Calculated properties

Ba2PbTiO6(331) (space group Fm-3m) by r2SCAN meta-GGA => surface formation energy 1.08 J/m2